{"formula": "quartz (SiO₂)", "sg": "P3₂21", "case": "Ge–B complex (GeSi–BSi), μ_tot(q = 0) = 1 μB, μ_tot(q = -1) = 0 μB", "xc": "HISS", "remark": "such values missed their lab check", "PL band width W(0 K) for electron capture by the 0 state [eV]": 0.60}
{"formula": "polar o-Hf₀.₅Zr₀.₅O₂ co-doped on the cation sublattice with Al (3.12%) and P (3.12%)", "case": "stress-free, single Hf₁₅Zr₁₅AlPO₆₄ special quasirandom structure, lowest-barrier path found without constraints for polarization reversal in 32 formula units", "xc": "HSE06 on r2SCAN+rVV10 geometries", "remark": "not checked against measurements; the saddle is unconfirmed", "polarization switching barrier [meV per formula unit]": 10.9}
{"formula": "single interstitial Be atom in a-TiSi", "case": "optimized from starting points in the largest free-volume pockets, avg. over sites", "xc": "DFT-r2SCAN", "remark": "a learned potential made the glass", "on-site magnetic moment of beryllium in its relaxed configuration [Bohr magnetons]": 0, "shortest Be–X distance (X = any atom), relaxed geometry [Å]": 2.14}
{"formula": "zinc-blende CdTe", "sg": "F4̄3m", "case": "Sn substitutional on Cd (SnCd), energetically preferred configuration in each charge state", "xc": "DFT-r2SCAN", "remark": "not checked against measurements", "diagonal component of the isotropic elastic dipole tensor, P11 = P22 = P33 (charge state +2, EF at VBM, positive for lattice expansion) [eV]": 4.4}
{"formula": "subsurface interstitial N under the Co/Si-terminated CoSi(100) surface", "case": "the most weakly bound atom of an adsorbed layer of 10.3 N atoms/nm² (8 per cell), with the others left on the surface, most stable site up to 2.15 Å deep", "xc": "rev-vdW-DF2", "remark": "metastable, as a structure with a displaced host atom lies lower", "Δz of N from the topmost clean-surface atoms (positive outward) [Å]": -0.09, "nearest-neighbor N–Si distance [Å]": 1.74, "nearest-neighbor N–Co distance [Å]": 2.00, "distance between N and its nearest N neighbour in the adsorbed layer [Å]": 2.71, "q_Bader(N) [e]": -1.79}
{"formula": "cubic diamond (C)", "case": "substitutional La atom (LaC), charge state q = 0, spin S = 1/2", "xc": "PBEsol (partly with r2SCAN force constants) + T-matrix", "remark": "not checked against measurements; leaves out scattering by the defect's spin or reorientation; rough, as its electronic state depends on the k-points; the force constants are rough; sensitive to a small gap between the defect's levels", "minimum resonant phonon-scattering frequency, sharp or broad, from the phase shifts δ(ω) [THz]": 4.3}
{"formula": "beta-Si₃N₄", "sg": "P6₃/m", "case": "C–C complex (CSi–CSi), net spin moment: 1 μB for charge +1, 0 μB for charge 0, metastable defect configuration for charge +1", "xc": "HISS", "remark": "the pair isn't bound at some charges; such values missed their lab check", "energy released on relaxing charge state +1 from the equilibrium geometry of charge state 0 to its own [eV]": 0.96, "mean number of phonons emitted (Huang–Rhys factor) on relaxing in charge state +1 from the charge 0 geometry": 13, "1D effective phonon energy ħΩ, charge +1, +1/0 CCD [meV]": 68, "energy released on relaxing charge state 0 from the equilibrium geometry of charge state +1 to its own [eV]": 1.01, "mean number of phonons emitted (Huang–Rhys factor) on relaxing in charge state 0 from the charge +1 geometry": 13, "1D effective phonon energy ħΩ, charge 0, +1/0 CCD [meV]": 72}
{"formula": "Y-substituted AlN in the layered hexagonal phase, kept flat, with Y at 8.33% cation-site occupancy", "case": "epitaxially strained to the (0001) plane of the wurtzite phase at -3% biaxial strain, single Al₄₄Y₄N₄₈ SQS", "xc": "DFT (LDA)", "remark": "not checked against measurements", "energy relative to the wz film [meV per formula unit]": 623.1}